PBEsol (partly with r2SCAN force constants) + T-matrix and Boltzmann transport predicts that interstitial Mo (Mo$_{\mathrm{i}}$) in cubic boron nitride (neutral defects at 1e20 cm⁻³) (remark: the same calculation in r2SCAN missed its lab check; from a small supercell, whose images affect the defect strongly) has an average inverse relaxation time for phonon-defect scattering at 3 THz of 12 ns⁻¹, an average inverse relaxation time for phonon-defect scattering at 4 THz of 120 ns⁻¹, an average inverse relaxation time for phonon-defect scattering at 6 THz of 490 ns⁻¹, an average inverse relaxation time for phonon-defect scattering at 8 THz of 420 ns⁻¹, an average inverse relaxation time for phonon-defect scattering at 12 THz of 350 ns⁻¹ and an average inverse relaxation time for phonon-defect scattering at 16 THz of 270 ns⁻¹. r2SCAN + T-matrix and Boltzmann transport predicts that a Zn-on-Ga substitution (Zn$_{\mathrm{Ga}}$) in alpha-gallium(III) oxide (R-3c) (charge state +1, 2 unpaired electrons, free-carrier scattering neglected, defect concentration 1 × 10²⁰ cm⁻³) (remark: this method missed its lab check on dopants that give free carriers; the defect's scattering is probably a little low; leaves out scattering by the defect's spin or reorientation; the change in the bonds probably reaches beyond the atoms calculated; sensitive to a small gap between the defect's levels) has an average inverse relaxation time for phonon-defect scattering at 1.5 THz of 1.0 ns⁻¹, an average inverse relaxation time for phonon-defect scattering at 2 THz of 3.2 ns⁻¹, an average inverse relaxation time for phonon-defect scattering at 3 THz of 24 ns⁻¹, an average inverse relaxation time for phonon-defect scattering at 4 THz of 57 ns⁻¹, an average inverse relaxation time for phonon-defect scattering at 6 THz of 50 ns⁻¹ and an average inverse relaxation time for phonon-defect scattering at 8 THz of 120 ns⁻¹. PBEsol (partly with r2SCAN force constants) + T-matrix and Boltzmann transport predicts that interstitial Fe (Fe$_{\mathrm{i}}$) in rhombohedral indium gallium zinc oxide (R3m) (ordered structure, charge state +3, 5 unpaired electrons, free-carrier scattering neglected, defect concentration 1 × 10²⁰ cm⁻³) (remark: the same calculation in r2SCAN missed its lab check on dopants that give free carriers; the defect's scattering is probably a little low; leaves out scattering by the defect's spin or reorientation; the real, disordered material conducts heat much less well) has an average inverse relaxation time for phonon-defect scattering at 0.5 THz of 0.086 ns⁻¹. r2SCAN + T-matrix and Boltzmann transport predicts that interstitial Pt (Pt$_{\mathrm{i}}$) in zinc-blende GeSi (F-43m) (ordered approximant, 1×10²⁶ neutral defects/m³) (remark: this method missed its lab check; the real, disordered material conducts heat much less well; rough, as an atom is too loosely held to be harmonic) has an average inverse relaxation time for phonon-defect scattering at 0.5 THz of 0.098 ns⁻¹, an average inverse relaxation time for phonon-defect scattering at 1 THz of 150 ns⁻¹, an average inverse relaxation time for phonon-defect scattering at 1.5 THz of 56 ns⁻¹, an average inverse relaxation time for phonon-defect scattering at 2 THz of 130 ns⁻¹, an average inverse relaxation time for phonon-defect scattering at 3 THz of 87 ns⁻¹ and an average inverse relaxation time for phonon-defect scattering at 4 THz of 110 ns⁻¹. PBEsol (partly with r2SCAN force constants) + T-matrix and Boltzmann transport gives interstitial N (N$_{\mathrm{i}}$) in wurtzite beryllia (q = -1, n$_{def}$ = 1 × 10²⁰ cm⁻³, no scattering by free carriers) (remark: the same calculation in r2SCAN missed its lab check on dopants that give free carriers; the defect's scattering is probably a little low) an average inverse relaxation time for phonon-defect scattering at 3 THz of 3.1 ns⁻¹, an average inverse relaxation time for phonon-defect scattering at 4 THz of 13 ns⁻¹, an average inverse relaxation time for phonon-defect scattering at 6 THz of 260 ns⁻¹, an average inverse relaxation time for phonon-defect scattering at 8 THz of 150 ns⁻¹, an average inverse relaxation time for phonon-defect scattering at 12 THz of 130 ns⁻¹ and an average inverse relaxation time for phonon-defect scattering at 16 THz of 110 ns⁻¹.